monoclinic gallium oxide, Li–vacancy complex (Li$_{Ga}$–Va$_{O}$), CN(Ga site) = 4 O at 1.84 Å on average, CN(O site) = 3 Ga at 1.91 Å on average, total moment 1 μ_B in the +1 charge state and 0 μ_B in the 0 charge state; r2SCAN meta-GGA (remark: this method missed its lab check); (+/0) donor level above the valence band: 0.24 eV; (+/0) donor level below the conduction band: 2.78 eV
platinum (space group No. 225), Br–vacancy complex, Br at a site neighboring 12 Pt; PBEsol on rescaled r2SCAN geometries (remark: not checked against measurements; run without spin, though r2SCAN would give the crystal moments; the small cell strains the interstitial, raising its energy); interstitial Br–vacancy binding energy without zero-point correction (positive = attractive): 5.16 eV; E$_{b}$(Br–vacancy) for interstitial Br (positive = bound, incl. r²SCAN ZPE): 5.20 eV